First-principles data

Within WC, tetragonal Al2MoNi3 (#123) is found to have a density of states within about 0.2 eV of the Fermi level of 0.670 states/eV per atom.
Within PBEsol+DMFT, rhombohedral NbO3Sr (#167) is found to have a largest lasting moment of a d shell in the paramagnet of 0.168 μB, a largest instantaneous moment of a d shell of 1.495 μB and a mass enhancement of the quasiparticles of 1.224.